Computed values

We ran r2SCAN+rVV10 on the reaction GaCl3 → GaCl2* + Cl* on a-HfO2 with an OH site density of 6.7 sites/nm² (surface cell area 1.19 nm²) (remark: one patch of a glass that a learned potential made) and found that its dTS(Ga–O) of the bond formed in the reaction is 1.91 angstrom, its dTS(Cl–Hf) of the bond formed in the reaction is 2.73 angstrom, its dTS(Ga–Cl) of the bond cleaved in the reaction is 2.29 angstrom and its lower bound on the imaginary frequency of the transition state is 57 1/cm.
When the reaction [C2H3O2]* + Mo(CO)6 → [C2H3O2]Mo(CO)5* + CO at a full inhibitor layer of acetic acid (bound by AcOH → C2H3O2* + ½ H2; 5.6 per nm²), less one molecule per cell, on bare TiN(100) slab (cell footprint 1.78 nm², gas pressure set to 10 Pa) is calculated with transition-state theory on optB88-vdW//r2SCAN+rVV10 (remark: not checked against measurements; an upper limit; assumes that the by-product leaves freely; other bonds change too; the final products' energy is unknown; with estimated vibrations), the lg(r_net / s⁻¹) per site, competing pathways excluded, T = 150 °C is -7.8, the lg(r_net / s⁻¹) per site, competing pathways excluded, T = 250 °C is -6.8 and the lg(r_net / s⁻¹) per site, competing pathways excluded, T = 350 °C is -6.1.